DFT results

Crystal; Symmetry; System; Theory; Result
MoBr2Cl4; C2/m, no. 12; -; HSEsol; "calculated Eg^dir 1.41 eV; crystal density 3.42 g/cm3; energy relative to the most stable decomposition products 63 meV per atom"
K4NiGe4; I-4, no. 82; -; r²SCAN; E_form -0.17 eV/atom
thorium nitride fluoride (ThNF); P4/nmm, no. 129; -; r²SCAN; cell volume per atom 16.4 A^3/atom
PaRh6As4; P-6m2, no. 187; -; linear response in PBEsol; electron-phonon interaction constant λ 0.61
Hg3ICl; I4mm; -; DD-r2SCANH with spin-orbit coupling; DD-r²SCANH direct–fundamental gap difference Eg,dir − Eg 0.59 eV
Sr2SeI2; Pnma; -; HSE06; calculated band gap Eg 3.13 eV
Cs3CoF5; P-43m; -; r²SCAN; "maximum local magnetic moment 2.47 Bohr magnetons; saturation magnetization 0.15 T; energy advantage of parallel spin alignment over the best alternative arrangement 0.0 meV per magnetic atom"
Ta4W3Ge; I4/mcm, no. 140; -; r²SCAN; magnetization M 0.00 Bohr magnetons per atom
LaAgGa2; Cmcm, no. 63; spin-restricted; r2SCAN+rVV10; cell volume per atom 22.0 A^3/atom
SrCaTiO4; Cmcm, no. 63; -; r²SCAN; cell volume per atom 15.2 A^3/atom
K2AuOI; Pmma, no. 51; -; HSE06; calculated Eg^dir 3.50 eV
Si2P3H5; R3, no. 146; -; r²SCAN; "crystal density 1.31 g/cm3; cohesion energy 3.16 eV/atom"
Li2VCl4; Imma; -; r2SCAN+U+rVV10; E_form -1.87 eV/atom
Y6Co2Ga; Immm; -; r²SCAN; magnetization M 0.00 Bohr magnetons per atom
MnTiN2; P3m1, no. 156; -; LDA+U; spin-spiral wavenumber q (generalised Bloch theorem) 787 ° per nm
CsBi2Br7; P-1, no. 2; -; HSEsol; magnetization M 0.00 Bohr magnetons per atom